Simulation summary

With DFT-r2SCAN, we obtain for Y₂Si₂O(P₂O₇)₃ (R3̄c) a calculated direct band gap of 6.55 eV.
Calculations on Zn3Mo4S8Cl6 (P312) with DFT-HSE06 yield a calculated direct band gap of 2.28 eV.
Calculations on HfZrO₂Se₂ (R3) with DFT-HSE06 yield a calculated direct band gap of 3.19 eV.
With DFT-HSE06, we obtain for NaCuTe (P6₃/mmc) a calculated direct band gap of 1.69 eV.